According to PBE0-D3(BJ), gaseous HfCl3(Me-amd) (Me-amd: N,N'-dimethylacetamidinato) has a r_min(Hf–Cl), centre to ligand of 2.340 Å, a d_max(Hf-Cl), center to ligand of 2.366 Å, a r_min(Hf–N), centre to ligand of 2.149 Å, a d_max(Hf-N), center to ligand of 2.191 Å, an intrinsic atomic orbital (IAO) charge of the central Hf atom of 1.32 e and a QTAIM charge on the central Hf of 2.51 e. According to rev-vdW-DF2//r2SCAN+rVV10, the reaction [C2H6N]* + Ru(PhEt)(Et-chd) → [C2H6N]Ru(PhEt)* + Et-chd (Ru(PhEt)(Et-chd) = (1-ethyl-1,4-cyclohexadiene)(ethylbenzene)ruthenium) at a full inhibitor layer of bis(dimethylamino)dimethylsilane (bound by SiMe2(NMe2)2 → SiC4H12N* + C2H6N*; 1.1 per nm²) on pristine TiN(100) (1.78 nm² cell) (remark: not checked against measurements; a spectator ligand has slipped on or left its metal) has an overall reaction energy, separated reactants to separated products of 0.42 eV. According to HISS, an N DB with two Si back bonds and one Ga back bond near the Si₃N₄/GaN interfaces on the polar faces (1.3 Å into the amorphous Si3N4 from interface 1, the Ga face, (0001), of GaN against Si3N4, total charge 0, reaction: N-H + H′2 → N-H′ + HH′) (remark: one path at one site in one model; an end point may not be fully relaxed; not checked against measurements) has a relative energy of the initial configuration (zero: neutral passivated defect alone + gaseous H₂) of 1.27 eV. At the ωB97M-V//ωB97X-D3(BJ) level, gaseous CoO(OH)⁺ (quartet, cation of: hydroxooxocobalt) (remark: the doublet is spin-contaminated, so the true gap may differ much; a ground state's spin is unsure; spin-contaminated) shows an electronic energy of the S = 1/2 state relative to the S = 3/2 state of 0.39 eV. According to transition-state theory on ωB97M-V//r2SCAN+rVV10, the reaction O-H* + MoF6 → O-MoF5* + HF on methylated amorphous SiO₂ with 2.8 Si-CH₃/nm² and 1.4 OH/nm² (model of SiOCH) (1.45 nm² cell, gas at 10 Pa) (remark: r2SCAN+rVV10 missed its lab check on sticking probabilities; one patch of a glass that a learned potential made; the slab may have a lower form) has an Arrhenius activation energy for reaction from the adsorbed state (250 °C) of 0.83 eV, a decadic logarithm of the rate coefficient in s⁻¹ for reaction out of the adsorbed state at 250 °C of 2.9, a log10 of the backward rate constant (s⁻¹) at 250 °C of 2.9 and a log10 of the fraction of impinging molecules that react at 250 °C of -8.9. According to one-shot HSE06 on r2SCAN+rVV10 orbitals and geometries, a free-standing (011) slab of polar orthorhombic (Pca21) ZrO₂ with 8 cation layers (polar axis c, with 1 HCl taken up on each face per 38 Å² cell) (remark: not checked against measurements; includes the effect of the field from its faces' net charge; it may have no barrier to the lower form; rough, as the bare film leaves this phase; only metastable) has an E_ads per HCl on the clean slab (negative if exothermic) of -1.237 eV. According to transition-state theory on optB88-vdW//r2SCAN+rVV10, the reaction Hf(NMe2)4 → C8H23HfN4* + H* (by C-H scission; Hf(NMe2)4 = tetrakis(dimethylamido)hafnium) at a full inhibitor layer of methanesulfonic acid (bound by MeSO3H → CH3SO3* + ½ H2; 6.1 per nm²) on pristine W(110) (1.48 nm² cell, gas at 10 Pa) (remark: not checked against measurements; a product has no bond to the surface, and might desorb; an inhibitor lifts off the surface, over an unknown barrier; an unconfirmed saddle; assumes that the H is carried off; includes a rearrangement of the surface; the inhibitors move aside, over an unknown barrier; with estimated vibrations) has a log10 of the site-normalised net rate (s⁻¹) at 150 °C, parallel reactions not considered of -8.2, a log10 of the site-normalised net rate (s⁻¹) at 250 °C, parallel reactions not considered of -8.0 and a log10 of the site-normalised net rate (s⁻¹) at 350 °C, parallel reactions not considered of -7.7. According to r2SCAN + transition-state theory, oxygen vacancy in amorphous In–Ga–Zn–O (In:Ga:Zn = 1:3:6) (154-atom sample no. 6) (remark: a learned potential made the glass; not checked against measurements; corrected for the glass's own relaxation) has a log₁₀(D / cm² s⁻¹) in charge state +2 at 100 °C of -21.6, a log₁₀(D / cm² s⁻¹) in charge state +2 at 200 °C of -17.7, a log₁₀(D / cm² s⁻¹) in charge state +2 at 300 °C of -15.1 and a log₁₀(D / cm² s⁻¹) in charge state +2 at 400 °C of -13.3. According to DFT (r2SCAN), an In atom (bonded to 5 O; 3.20 Å from the defect) at an O vacancy holding one H (charge -1; as H on metal; the missing O was bonded to 1 In, 1 Ga and 2 Zn; nearest metals Zn at 1.6 Å, In at 2.0 Å, In at 2.2 Å, Zn at 2.3 Å and Ga at 3.0 Å) in amorphous 4:2:3 indium-gallium-zinc oxide (remark: such values missed their lab check, which had only other elements; a learned potential made the glass; it may ionize in a larger cell; metals trap two of the electrons, and in HSE06 such forms are almost never as stable as charge +1) has a ¹¹⁵In C_Q of 155 MHz and an asymmetry ηQ of the quadrupole coupling tensor of 0.57. According to optB88-vdW//rev-vdW-DF2, an adlayer of CO on Ni-terminated δ-Ni2Si(100) (axes b < a < c) (1.05 nm² cell) (remark: not checked against measurements; the surface itself rearranges; a forced packing, past saturation) has an E_ads per adsorbate at 13.4 nm⁻² (average, negative = bound) of -0.83 eV and an E_ads per adsorbate at 14.3 nm⁻² (average, negative = bound) of -0.74 eV. According to r2SCAN+rVV10//rev-vdW-DF2, Al(CH₃CH(CH₂)CH₃)2I* → Al(CH₃CH(CH₂)CH₃)2* + I* on the Al-terminated Al₃Ti(110) surface (remark: this method puts whole depositions too far uphill) has a reaction energy for separately adsorbed reactants and products of -0.11 eV. According to optB88-vdW on rev-vdW-DF2 geometries, an ordered monolayer of the thiol C6H6S (R-SH → RS* + ½ H2, R = phenyl) on bare Cu(111) (5.21 molecules per nm², 2 per cell) (remark: this kind of calculation missed its lab check; without the metal adatoms that real thiolates bind; such changes were mostly too negative; noisy by about 0.05 eV) has a work function change upon coating of -1.51 eV. According to HSE06 on r2SCAN+rVV10 geometries, 5-layer WS₂ with AbA BcB AbA BcB AbA stacking (sites lettered from the bottom, anions in capitals) (remark: not checked against measurements) has a valence-band maximum (VBM) at Γ vs. vacuum above the slab of -5.496 eV, a fraction of the VBM probability density in layer 1 from the bottom of 6 %, a fraction of the VBM probability density in layer 2 from the bottom of 27 %, a fraction of the VBM probability density in layer 3 from the bottom of 35 %, a fraction of the VBM probability density in layer 4 from the bottom of 27 % and a fraction of the VBM probability density in layer 5 from the bottom of 6 %. At the DFT (r2SCAN) level, an As_Ge center in zincblende GeSi shows a number of singly occupied orbitals in the +1 charge state of 0.0, a number of singly occupied orbitals in the 0 charge state of 1 and an As local moment for q = 0 (PAW sphere) of 0.04 μ_B. At the hybrid DFT (HSE06) level, substitutional P on the B site (P_B) in freestanding monolayer h-BN (remark: such values missed their lab check) shows an E(+/0) - E_VBM of 0.52 eV and a Fermi-level position of the +1/0 charge-state transition, with the vacuum level as zero of -6.04 eV. At the DFT (PBEsol) level, amorphous solid Ta₃₀Al₄₅C₂₅ (melt-quenched) (remark: some light atoms bonded to each other; a learned potential made the glass) shows a representative C-to-nearest-C distance of 2.88 Å, a typical C→Ta NN distance of 2.13 Å, a typical C→Al NN distance of 2.05 Å, a representative Ta-to-nearest-Ta distance of 2.92 Å, a typical Ta→Al NN distance of 2.74 Å and a representative Al-to-nearest-Al distance of 2.64 Å. At the DFT (r2SCAN) level, the 9 non-hydroxyl O atoms (those within 4 Å of the defect) at interstitial H (charge -1; as a hydroxyl; nearest metals In at 2.6 Å, In at 2.7 Å, In at 2.9 Å, Ga at 3.1 Å and In at 3.3 Å) in InGaZnO₄ (amorphous, low density, 5.53 g/cm³) (remark: not checked against measurements; a learned potential made the glass; metals trap two of the electrons, and in HSE06 such forms are almost never as stable as charge +1; without the cell's charged background, about 0.2 eV higher per unit of positive charge) shows a mean initial-state O 1s core-level shift (CLS) in binding energy vs. the same atoms without the defect of -0.06 eV. According to r2SCAN-D4//ωB97X-D3(BJ), the gas-phase dissociative ionization e⁻ + Mo(CO)2(PMe3) → Mo(CO)(PMe3)⁺ + CO + 2 e⁻ (remark: not checked against measurements) has a thermodynamic energy threshold E_thr at 0 K of 8.54 eV. According to RPBE on rescaled rev-vdW-DF2 geometries, O in place of one Si atom 0.3 Å below the Si-terminated C49-TiSi2(021) surface (axes a < c < b, O relaxes off the site) (remark: the same calculation in rev-vdW-DF2 missed its lab check on pure metals; the real surface would probably be partly covered by its own adatoms) has a substitution energy of O for Si (O referenced to gas-phase H₂O minus H₂, Si to solid Si) of -0.54 eV and an energy of segregation from the corresponding site 5.1 Å deep to this site (negative if favorable) of -2.91 eV. According to r2SCAN+rVV10, P42/nmc tetragonal HfO₂ containing 3.12% scandium and 3.12% tantalum on the metal sites (stress-free, one quasi-random Hf30ScTaO64 cell) has a mean net Bader charge of Sc of 2.14 e, a mean net Bader charge of Hf of 2.74 e, a mean net Bader charge of Ta of 3.02 e and a mean net Bader charge of O of -1.36 e. At the DFT (r2SCAN) level, an O atom (bonded to 4 Zn; 3.16 Å from the defect) at an O vacancy holding two H (charge 0; as two H on metals; the missing O was bonded to 4 Zn; nearest metals Zn at 1.7 Å, Zn at 1.8 Å, Zn at 2.8 Å, Zn at 2.9 Å and Zn at 3.7 Å) in amorphous ternary oxide containing gallium and zinc in a mole ratio of 1 to 5 (remark: not checked against measurements; a learned potential made the glass; with the core hole its sign may differ) shows an initial-state contribution to the O 1s binding energy shift from the average over O atoms in the defect-free film of -0.38 eV and an initial-state O 1s core-level binding energy shift relative to the same atom in the defect-free structure of -0.02 eV. According to r2SCAN ΔSCF on r2SCAN+rVV10 geometries, a Ru atom (bonded to 7 C) of gaseous tricarbonyl(1,3-cyclohexadiene)ruthenium (Ru(chd)(CO)3) (isolated molecule) (remark: its lab check passed, but lacked some of these elements; less sure for a transition metal in a compound) has a core-level Ru 3d5/2 binding-energy shift (relative to Ru bonded to 10 C in gaseous RuCp2) of 1.65 eV, an initial-state part of the Ru 3d5/2 shift (relative to Ru bonded to 10 C in gaseous RuCp2) of 1.96 eV and a final-state (screening) part of the Ru 3d5/2 shift (relative to Ru bonded to 10 C in gaseous RuCp2) of -0.31 eV. According to binary-encounter-Bethe (BEB) theory on Hartree-Fock orbitals with an ωB97M-V threshold, gaseous Ir(hfac)(CO)2 (name: dicarbonyl(hexafluoroacetylacetonato)iridium) (remark: not checked against measurements; Hartree-Fock's electronic state may differ from DFT's) has a peak electron-impact total ionization cross section (TICS) of 24.6 Å² and an electron energy at the peak of the ionisation cross section of 104 eV. At the r2SCAN+rVV10 level, the reaction Cu* + 2 Cl* + 2 HI(g) → Cu vacancy + CuI2(g) + 2 HCl(g) at a top Cu atom (originally bonded to 4 Cl) on CuCl2(001) (1.67 nm² cell) (remark: this method missed its lab check on which materials etch; a lower magnetic state may exist) shows a net reaction energy per atom removed of 2.74 eV.